Nb₂AlN [P6₃/mmc], ε_biax = +2.4% in the (10-10) plane, all other strains zero by GGA-PBEsol → near-Fermi-level density of states (DOS, window half-width ≈ 0.2 eV) 0.327 states/eV per atom, strain energy per atom 21.95 meV/atom, average of the two in-plane principal stresses (tension taken as positive) 10.23 GPa
InZnVF₆ [P312], magnetic ordering: ferromagnetic by LDA → net spin moment 0.22 μB/atom
Hf₂MnRu₃ [R-3m] by PET-OMat-S (machine-learned potential) → volume 16.0 Å³/atom
Fe₂Pb [P-3m1] by r²SCAN → heat of formation 0.53 eV/atom